Computed values

At the rev-vdW-DF2 level, OCFO(ads) → CFO(ads) + O(ads) on the Cu(111) surface shows a breaking O-C bond distance at the TS of 1.90 Å, a ν‡ (magnitude of the imaginary frequency, fixed slab) of 368 cm-1, a net atomic Bader charges summed over the adsorbate in the transition state of -1.18 e and a zero-point energy contribution to the forward activation barrier of -0.09 eV.

According to rev-vdW-DF2, the reaction HCOOH* → CHOH* + O* on Ru(0001) precovered with 5.9 O per nm² (1.02 nm² cell) (remark: the barrier may be too high, as the path starts above the reactants' lowest state) has a breaking O-C bond distance at the TS of 1.95 Å, a ν‡ (magnitude of the imaginary frequency, fixed slab) of 382 cm-1, a net atomic Bader charges summed over the adsorbate in the transition state of -0.56 e and a zero-point energy contribution to the forward activation barrier of -0.04 eV.

According to rev-vdW-DF2, HCOOH(ads) → CHOH(ads) + O(ads) on Mo(110) at a C6H6 precoverage of 1.7 nm⁻² (simulation cell of 1.75 nm² in the surface plane) (remark: the barrier may be too high, as the path starts above the reactants' lowest state) has a breaking O-C bond distance at the TS of 1.76 Å, a ν‡ (magnitude of the imaginary frequency, fixed slab) of 285 cm-1, a net atomic Bader charges summed over the adsorbate in the transition state of -1.09 e and a zero-point energy contribution to the forward activation barrier of -0.05 eV.